Q: What does HSE06 give for YGaGe(11-20) (space group P3m1) (8.2 Å film)?
A: The theoretical E_gap is 0.00 eV.